Simulation summary

At the r2SCAN with spin–orbit coupling level, conduction electrons in Ag2AlBO4 (space group I-4) shows a (S²σ/τ)_max at T = 300 K of 2.6 ×10¹⁰ W/(m K² s), a (S²σ/τ)_max at T = 600 K of 7.3 ×10¹⁰ W/(m K² s) and a (S²σ/τ)_max at T = 900 K of 13 ×10¹⁰ W/(m K² s).

At the r2SCAN meta-GGA level, ZnIn2SnO6 (space group R3) shows a mean linear thermal expansivity at 100 K of 3.2 10⁻⁶/K, a mean linear thermal expansivity at 200 K of 6.0 10⁻⁶/K, a mean linear thermal expansivity at 300 K of 7.5 10⁻⁶/K, a mean linear thermal expansivity at 400 K of 8.2 10⁻⁶/K, a mean linear thermal expansivity at 500 K of 8.6 10⁻⁶/K and a mean linear thermal expansivity at 700 K of 9.0 10⁻⁶/K.

According to HSE06 with spin–orbit coupling, hole carriers in ScInO3 (space group R-3) has a Seebeck coefficient at 300 K and a carrier concentration of 1e+19 cm⁻³ of 579 μV K⁻¹, a Seebeck coefficient at 300 K and a carrier concentration of 1e+20 cm⁻³ of 382 μV K⁻¹ and a Seebeck coefficient at 300 K and a carrier concentration of 1e+21 cm⁻³ of 195 μV K⁻¹.

According to r2SCAN+rVV10, ordered KI0.5Br0.5 (space group R-3m) has an rms atomic displacement of potassium per Cartesian direction at 0 K of 0.068 Å, an rms atomic displacement of iodine per Cartesian direction at 0 K of 0.052 Å and an rms atomic displacement of bromine per Cartesian direction at 0 K of 0.058 Å.